Formula; Space group; Case; Functional; Remark; Result
HfSnS₂Se₂; P3m1, #156; -1.5% uniaxial strain along [11-20]; rVV10; -; "elastic strain energy 1.894 meV/atom; stress along the uniaxial loading direction (positive for tension) -1.635 GPa"
2H-ZnSe; -; +2% biaxial strain in the (0001) plane; PBEsol+D3; -; "elastic strain energy 7.123 meV/atom; ⟨σ∥⟩ (tension positive) 2.460 GPa"
In2AlP2Sb; Imm2; +2% uniaxial strain along [001]; r2SCAN; -; "elastic strain energy 2.040 meV/atom; stress along the uniaxial loading direction (positive for tension) 1.260 GPa"
Hf₃NbC₂N₂; Cm, #8; -4.5% uniaxial strain along [001], other dimensions held; PET-MAD-S 1.6 (machine-learned potential); -; "elastic strain energy 33.34 meV/atom; stress along the uniaxial loading direction (positive for tension) -21.00 GPa"
rutile VO2; P42/mnm; -0.5% biaxial strain in the (001) plane; PET-OMAD-S (machine-learned potential); -; "elastic strain energy 0.678 meV/atom; ⟨σ∥⟩ (tension positive) -2.331 GPa"
Ga₃P₂As; P3m1, #156; +2.25% uniaxial strain along [0001]; PET-OMat-S (machine-learned potential); -; "elastic strain energy 4.677 meV/atom; stress along the uniaxial loading direction (positive for tension) 3.024 GPa"
In₃GaP₂As₂; Cm, #8; -2% biaxial strain in the (001) plane; PBE; -; "elastic strain energy 6.655 meV/atom; ⟨σ∥⟩ (tension positive) -2.050 GPa"
ordered Ge₀.₂₅Si₀.₇₅; C2/m, #12; +1.5% uniaxial strain along [100], other dimensions held; Tersoff (force field); -; "elastic strain energy 2.607 meV/atom; stress along the uniaxial loading direction (positive for tension) 2.660 GPa"
MgZnCl4; C2/m; +3.6% biaxial strain in the (100) plane, other dimensions held; PBE+D3(BJ); -; "elastic strain energy 14.52 meV/atom; ⟨σ∥⟩ (tension positive) 2.992 GPa"
51R-SiC; R3m, #160; +3% biaxial strain in the (0001) plane; Tersoff (force field); -; "elastic strain energy 32.26 meV/atom; ⟨σ∥⟩ (tension positive) 16.10 GPa"
MnFeNi₂; C2/m, #12; +2% uniaxial strain along [100], other dimensions held; MEAM (force field); not the ground state; "elastic strain energy 3.906 meV/atom; stress along the uniaxial loading direction (positive for tension) 5.282 GPa"
LaY₂LuO₆; P3m1, #156; +1.5% uniaxial strain along [0001]; PBE; -; "elastic strain energy 1.035 meV/atom; stress along the uniaxial loading direction (positive for tension) 1.710 GPa"